Simulation summary

Crystal  Symmetry  Method  Result
Y₆Ag₅Sn  Immm, No. 71  DFT-r2SCAN  principal component of the electric field gradient at the tin site 2.09 ×10²¹ V/m²; η of the EFG at Sn 0.02
La₂MoCrC₃  Cm, No. 8  DFT-r2SCAN  principal component of the electric field gradient at the molybdenum site -18.5 ×10²¹ V/m²; η of the EFG at Mo 0.21; magnitude of e²qQ/h at the Mo site 9.86 MHz; highest-frequency Mo NQR line 2.93 MHz; principal component of the electric field gradient at the chromium site -7.54 ×10²¹ V/m²; η of the EFG at Cr 0.52
Pd₃Bi₂As₂  P2₁/c, No. 14  DFT-r2SCAN  principal component of the electric field gradient at the bismuth site 22.2 ×10²¹ V/m²; η of the EFG at Bi 0.45; magnitude of e²qQ/h at the Bi site 227 MHz; highest-frequency Bi NQR line 37.2 MHz; principal component of the electric field gradient at the arsenic site 12.0 ×10²¹ V/m²; η of the EFG at As 0.42
MgIn₂F₈  C2/m, No. 12  DFT-r2SCAN  principal component of the electric field gradient at the magnesium site -1.91 ×10²¹ V/m²; η of the EFG at Mg 0.56; magnitude of e²qQ/h at the Mg site 9.19 MHz; highest-frequency Mg NQR line 2.61 MHz; principal component of the electric field gradient at the indium site -9.80 ×10²¹ V/m²; η of the EFG at In 0.46
ScCuAg  P4/mmm  DFT-r2SCAN  principal component of the electric field gradient at the copper site -2.88 ×10²¹ V/m²; η of the EFG at Cu 0.00; magnitude of e²qQ/h at the Cu site 15.3 MHz; highest-frequency Cu NQR line 7.65 MHz; principal component of the electric field gradient at the silver site -1.92 ×10²¹ V/m²; η of the EFG at Ag 0.00
ZrTaAlC  P6̄m2, No. 187  DFT-r2SCAN  principal component of the electric field gradient at the zirconium site 3.86 ×10²¹ V/m²; η of the EFG at Zr 0.00; magnitude of e²qQ/h at the Zr site 16.4 MHz; highest-frequency Zr NQR line 4.93 MHz; principal component of the electric field gradient at the tantalum site 6.89 ×10²¹ V/m²; η of the EFG at Ta 0.00
SrZnOS  Pnma, No. 62  DFT-r2SCAN  principal component of the electric field gradient at the sulfur site -5.29 ×10²¹ V/m²; η of the EFG at S 1; magnitude of e²qQ/h at the S site 8.88 MHz; highest-frequency S NQR line 5.13 MHz
KAgYBr6  C2  r2SCAN+rVV10  principal component of the electric field gradient at the yttrium site -3.66 ×10²¹ V/m²; η of the EFG at Y 0.68